Simulation summary

According to rev-vdW-DF2, NO adsorbed on the Pt(111) surface has a nearest-neighbour N_ads–Pt_surf distance of 2.07 angstrom and a nitrogen–oxygen bond length in the adsorbate of 1.21 angstrom.